## InP (001) (clean, 2x4 mixed-dimer reconstruction), reaction Zn(CH3)2(g) → ZnCH3* + CH3* (dissociative adsorption; ZnCH3 goes to the P atom and CH3 to the In atom) at the two atoms of one dimer (bare In and bare P), 2.77 nm² cell
HSE06-D3(BJ)//r2SCAN+rVV10 results
remark: not checked against measurements
adsorption energy before reaction (negative if bound): -0.70 eV
reaction energy (from the separated reactants to the product): -1.29 eV

## (Al,Sc):ZrO2, tetragonal P42/nmc, 3.12% Al plus 3.12% Sc cation-site substitution with compensating vacancies on 1.56% of O sites, stress-free, one quasi-random Zr30AlScO63 cell
r2SCAN+rVV10 results
remark: not checked against measurements
mean optical permittivity: 5.03

## amorphous Ga-Zn-O with Ga:Zn = 1:5, O atom (bonded to 2 Ga and 2 Zn; 3.24 Å from the defect) at an O vacancy (charge +2; the missing O was bonded to 4 Zn; nearest metals Zn at 2.4 Å, Zn at 2.5 Å, Zn at 2.5 Å, Zn at 2.7 Å and Zn at 3.6 Å)
DFT (r2SCAN) results
remark: not checked against measurements; a learned potential made the glass; without the cell's charged background, about 0.2 eV higher per unit of positive charge; with the core hole its sign may differ
initial-state O 1s binding-energy shift (relative to its element's mean in the defect-free film): 1.00 eV
initial-state O 1s binding-energy shift (relative to the same atom without the defect): 0.29 eV

## P42/nmc tetragonal HfO2 containing 6.25% titanium on the metal sites, clamped to the polar phase's (111) plane at +3% biaxial strain, in its own lowest orientation, one quasi-random Hf30Ti2O64 cell
r2SCAN+rVV10 results
remark: the tetragonal cell is distorted, and is tetragonal only on average
volume per cation site: 33.58 Å³
mean in-plane stress (positive if tensile): 3.0 GPa

## Ru(0001) (clean surface), reaction TaCl5 → TaCl4* + Cl* at a full inhibitor layer of aniline (bound by aniline → C6H6N* + ½ H2; 1.9 per nm²), 1.57 nm² cell
r2SCAN+rVV10 results
remark: not checked against measurements; a higher saddle may lie on the way; the inhibitors move aside, over an unknown barrier
transition-state energy (relative to the separated reactants): -2.51 eV
activation barrier (from the adsorbed state): 0.17 eV
shift of the transition-state energy by the inhibitor (inhibited less uninhibited surface, each at its best site): 1.44 eV

## wurtzite-phase AlN(0001) layer between two iridium (110) contacts held at the same potential, 8 cation planes thick, fcc Ir strained to fit the film, abrupt single-domain model, at the interface that the polarization points toward
r2SCAN+rVV10 results
remark: not checked against measurements
distance from the film's outermost cations to the electrode's first plane: 2.03 Å
buckling of the electrode's first plane: 0.11 Å
Bader charge of the nearer half of the electrode: -6.68 e/nm²
mean Bader charge of the film's outermost N: -2.32 e
greatest height of the film's N beyond its outermost cations: -0.54 Å

## InGaZnO4 (P2/m), gallium–oxygen divacancy (V_Ga–V_O), Ga and Zn ordered in rows, charge 0, spin 1/2, on the O site with 2 Ga and 2 Zn at a mean 1.99 Å, about C1 symmetry, nucleus: O with 3 In at 2.10 to 2.11 Å, 3.1 Å from the atom with the most spin
hybrid DFT (HSE06) results
principal ¹⁷O hyperfine value (smallest in size): -1.11 MHz
principal ¹⁷O hyperfine value (middle in size): -1.32 MHz
principal ¹⁷O hyperfine value (largest in size): -15.0 MHz
core-polarization part of the isotropic ¹⁷O hyperfine coupling: 3.72 MHz

## amorphous Si3N4, surface groups: 4.3 NH2/nm² + 4.3 NH/nm², imidazole adsorbed, 1.16 nm² cell
r2SCAN+rVV10 results
remark: one patch of a glass that a learned potential made; the slab has a lower form
shortest distance from the molecule's H to the surface's N: 2.04 Å
shortest distance from the molecule's N to the surface's H: 2.25 Å
net Bader charge of the adsorbed molecule: -0.02 e

## 4H-SiC(0001), with one H on each top Si atom, surface Si atom (bonded to 3 C, and to F of the adsorbate; 0.1 Å below the adsorbate-free surface's top heavy atom) beside reacted XeF2 (split into Xe (with no bond to the surface), HF (with H from the slab, with no bond to the surface) and F (on Si)), coverage 1.02 per nm²
r2SCAN ΔSCF on r2SCAN+rVV10 geometries results
remark: its lab check passed, but had no case like this; other products may be lower
core-level Si 2p3/2 binding energy (from the vacuum level of the adsorbate-free surface, calibrated to one measured line): 106.45 eV
core-level Si 2p3/2 binding-energy shift (relative to the substrate's own line): 0.82 eV
initial-state part of the Si 2p3/2 shift (relative to the substrate's own line): 0.42 eV
final-state (screening) part of the Si 2p3/2 shift (relative to the substrate's own line): 0.40 eV

## gaseous CF3OCH3, name: methyl trifluoromethyl ether
CCSD(T)//ωB97X-D3(BJ) results
remark: not checked against measurements
adiabatic electron affinity (the anion is in loosely held pieces): 0.50 eV
anion vertical detachment energy (the anion is in loosely held pieces): 5.66 eV

## c-Si, Cd interstitial (Cd_i), net spin 1 μB at charge +1 and 0 μB at charge 0, in a metastable form at charge +1
DD-r2SCAN results
remark: one charge is never the lowest (negative U); such values missed their lab check
relaxation energy (charge +1, from the geometry of charge 0): 0.18 eV
relaxation energy (charge 0, from the geometry of charge +1): 0.58 eV

## the gas-phase dissociative ionization e⁻ + AlHFCl → AlHF⁺ + Cl + 2 e⁻
PBE0-D3(BJ)//ωB97X-D3(BJ) results
remark: not checked against measurements
thermochemical threshold energy at 0 K: 12.82 eV

## a-SiO2 slab with 4.1 surface OH per nm², reaction [C2H2N3]* + Ru(tmm)(CO)3 → [C2H2N3]Ru(tmm)(CO)2* + CO (Ru(tmm)(CO)3 = tricarbonyl(trimethylenemethane)ruthenium) at a full inhibitor layer of 1,2,4-triazole (bound by triazole + OH* → C2H2N3* + H2O; 3.4 per nm²), 1.45 nm² cell, gas at 10 Pa
transition-state theory on HSE06-D3(BJ)//r2SCAN+rVV10 results
remark: not checked against measurements; an unconfirmed saddle; one patch of a glass that a learned potential made; the slab has a lower form; with estimated vibrations
log10 of the net rate per site in s⁻¹, ignoring competing reactions (150 °C): -17.7
log10 of the net rate per site in s⁻¹, ignoring competing reactions (250 °C): -14.7
log10 of the net rate per site in s⁻¹, ignoring competing reactions (350 °C): -12.6

## (111) surface of copper with one adatom, reaction CuCl* + CNCH3(g) → CuCl(CNCH3)* at the added Cu atom (originally bonded to 3 Cu), 1.37 nm² cell
RPBE//r2SCAN+rVV10 results
remark: not checked against measurements
reaction energy of the ligand's uptake: -1.03 eV

## Sn at the Σ13 (431)[-111] symmetric tilt grain boundary in bcc Mo, one solute atom per 1.01 nm²
DFT (r2SCAN) results
remark: this method missed its lab check
segregation energy from a substitutional site in bulk Mo (negative if bound) (most stable site): -0.74 eV

## the reaction Al(CH3)3Cl* → Al(CH3)3* + Cl* on Al-terminated θ-CuAl2(001)
harmonic transition-state theory on r2SCAN+rVV10//rev-vdW-DF2 results
remark: the same calculation in rev-vdW-DF2 missed its lab check on barriers; no saddle, as the path falls straight to the products
log10 of the forward rate constant in s⁻¹ (200 °C): 9.4
log10 of the forward rate constant in s⁻¹ (300 °C): 9.6
log10 of the forward rate constant in s⁻¹ (400 °C): 9.7
log10 of the backward rate constant in s⁻¹ (300 °C, per site at unit coverages): 7.7